OCCHCO(a) → CHCO(a) + CO(a) on the cobalt (0001) surface / harmonic transition-state theory on optB88-vdW//rev-vdW-DF2 (remark: the same calculation in rev-vdW-DF2 missed its lab check on barriers) / log10 k_f(200 °C) in s⁻¹ 8.9 / log10 k_f(300 °C) in s⁻¹ 9.8 / log10 k_f(400 °C) in s⁻¹ 10.4 / log10 of the reverse reaction rate per site in s⁻¹ at unit coverages and 300 °C 1.5
amorphous In-Ga-Zn oxide (In:Ga:Zn = 3:1:2), metal atom (of those within 4 Å) whose 1s level changes most at interstitial H (charge +1) / HSE06 ΔSCF on r2SCAN geometries (remark: not checked against measurements; a learned potential made the glass; some sites aren't minima in HSE06; some sites include a lasting rearrangement of the glass) / Ga 2p ΔBE spread (1σ over the 6 selected sites that are Ga) 0.39 eV / In 3d ΔBE spread (1σ over the 10 selected sites that are In) 0.22 eV
the reaction Pt(CH3)2(CO)2* → Pt(CH3)(CO)2* + CH3* on Si-terminated PtSi(011) (axes b < a < c) / RPBE//rev-vdW-DF2 (remark: this method puts whole depositions too far uphill) / reaction energy with each species adsorbed separately -1.56 eV
amorphous Si3N4 with surface densities of 4.3 NH2 and 4.3 NH per nm², dichlorobis(cyclopentadienyl)hafnium adsorbed, surface cell area 1.16 nm² / ωB97M-V//r2SCAN+rVV10 (remark: not checked against measurements; one patch of a glass that a learned potential made; the reference surface relaxed to a lower form; the slab has a lower form) / energy change on adsorption of the intact molecule (negative if bound) -1.09 eV
gas-phase dissociative ionization e⁻ + IrCp(py) → IrCp + pyridine⁺ + 2 e⁻, py: pyridine / PBE0-D3(BJ)//ωB97X-D3(BJ) (remark: not checked against measurements) / thermodynamic threshold (T = 0 K) 12.56 eV
SiC in F-43m, knocked-on carbon atom, 184-atom cell, T = 0 K, struck atom bound to 4 Si atoms, initial momentum tilted about 3° from [111] and 68° from the direction of a bonding partner, Si atom 3.2 Å forward along the recoil axis at a lateral offset of 1.6 Å / r2SCAN molecular dynamics / highest kinetic energy reached by any atom except the primary knock-on atom after a recoil of 11.9 eV 2.3 eV / highest kinetic energy reached by any atom except the primary knock-on atom after a recoil of 14.3 eV 2.0 eV / highest kinetic energy reached by any atom except the primary knock-on atom after a recoil of 17.2 eV 1.7 eV / highest kinetic energy reached by any atom except the primary knock-on atom after a recoil of 18.8 eV 2.1 eV / highest kinetic energy reached by any atom except the primary knock-on atom after a recoil of 20.6 eV 0.9 eV / highest kinetic energy reached by any atom except the primary knock-on atom after a recoil of 22.6 eV 1.1 eV
interstitial O2 molecule in amorphous In-Ga-Zn oxide (In:Ga:Zn = 3:1:1), site: beside a void, form at q = 0: triplet O2, metal bonds: none on the first O, In at 2.61 Å on the second O / HISS (remark: a learned potential made the glass; not checked against measurements, and a related check on crystals missed; one site in one model) / effective U of the defect 0.62 eV
Si2ON2 in Cmc2_1, Mo-on-Si substitution / DFT-HSE06 / photoluminescence linewidth at room temperature for recombination of a conduction-band electron with the defect in charge state +1 0.76 eV